MnFeGaO4 (space group Imma) by r²SCAN+U -> bandgap pressure coefficient αP -13.7 meV/GPa, theoretical band-gap deformation potential dE_g/d ln V 2.45 eV, theoretical rate of change of the minimum vertical gap with the natural logarithm of volume 2.45 eV, logarithmic volume derivative of the magnetic moment 0.17, hydrostatic bulk modulus 179 GPa
ordered Ba0.5Sr0.5Al2O4 (space group Imm2, No. 44) by DFT-r2SCAN -> bandgap pressure coefficient αP 64.6 meV/GPa, theoretical band-gap deformation potential dE_g/d ln V -5.83 eV, theoretical rate of change of the minimum vertical gap with the natural logarithm of volume -5.07 eV, hydrostatic bulk modulus 90.2 GPa
YbBi2O4I (space group P4/mmm, No. 123) by DFT-r2SCAN -> bandgap pressure coefficient αP 133 meV/GPa, theoretical band-gap deformation potential dE_g/d ln V -8.92 eV, theoretical rate of change of the minimum vertical gap with the natural logarithm of volume -8.99 eV, logarithmic volume derivative of the magnetic moment -0.06, hydrostatic bulk modulus 67.3 GPa
clinopyroxene CaFeGe2O6 by r²SCAN+U -> bandgap pressure coefficient αP -9.8 meV/GPa, theoretical band-gap deformation potential dE_g/d ln V 1.04 eV, theoretical rate of change of the minimum vertical gap with the natural logarithm of volume 1.02 eV, logarithmic volume derivative of the magnetic moment 0.02, hydrostatic bulk modulus 106 GPa
K(O2)F2 (space group C2/m, No. 12) by r²SCAN+rVV10 -> bandgap pressure coefficient αP -84.4 meV/GPa, theoretical band-gap deformation potential dE_g/d ln V 1.50 eV, theoretical rate of change of the minimum vertical gap with the natural logarithm of volume 1.24 eV, logarithmic volume derivative of the magnetic moment 0.35, hydrostatic bulk modulus 17.7 GPa
Cr2TeO6 (space group P42/mnm, No. 136) by r²SCAN+U -> bandgap pressure coefficient αP 15.9 meV/GPa, theoretical band-gap deformation potential dE_g/d ln V -3.51 eV, theoretical rate of change of the minimum vertical gap with the natural logarithm of volume -3.51 eV, logarithmic volume derivative of the magnetic moment 0.21, hydrostatic bulk modulus 220 GPa
Ca5Pb9MnSi9O33 (space group P-6) by r²SCAN+U -> bandgap pressure coefficient αP -99.6 meV/GPa, theoretical band-gap deformation potential dE_g/d ln V 4.59 eV, theoretical rate of change of the minimum vertical gap with the natural logarithm of volume 4.69 eV, logarithmic volume derivative of the magnetic moment 0.00, hydrostatic bulk modulus 46.0 GPa
K2Na2Nd4Nb2O13 (space group C2/c, No. 15) by DFT-r2SCAN (remark: 4f levels left out) -> bandgap pressure coefficient αP 15.7 meV/GPa, theoretical band-gap deformation potential dE_g/d ln V -1.37 eV, theoretical rate of change of the minimum vertical gap with the natural logarithm of volume -1.61 eV, hydrostatic bulk modulus 87.2 GPa
Ca3MgS4 (space group P4/mmm, No. 123) by DFT-r2SCAN -> bandgap pressure coefficient αP -39.1 meV/GPa, theoretical band-gap deformation potential dE_g/d ln V 2.51 eV, theoretical rate of change of the minimum vertical gap with the natural logarithm of volume 2.51 eV, hydrostatic bulk modulus 64.1 GPa
Ca2Ga2SiO6(OH)2 (space group I-42m, No. 121) by DFT-r2SCAN -> bandgap pressure coefficient αP 33.8 meV/GPa, theoretical band-gap deformation potential dE_g/d ln V -3.23 eV, theoretical rate of change of the minimum vertical gap with the natural logarithm of volume -3.25 eV, hydrostatic bulk modulus 95.8 GPa
SrNi2Sn2O7 (space group I4/mmm, No. 139) by r²SCAN+U -> bandgap pressure coefficient αP 58.0 meV/GPa, theoretical band-gap deformation potential dE_g/d ln V -9.69 eV, theoretical rate of change of the minimum vertical gap with the natural logarithm of volume -9.69 eV, logarithmic volume derivative of the magnetic moment 0.08, hydrostatic bulk modulus 167 GPa
LiCa3Si2N5 (space group C2/c, No. 15) by DFT-r2SCAN -> bandgap pressure coefficient αP -15.1 meV/GPa, theoretical band-gap deformation potential dE_g/d ln V 1.66 eV, theoretical rate of change of the minimum vertical gap with the natural logarithm of volume 1.46 eV, hydrostatic bulk modulus 110 GPa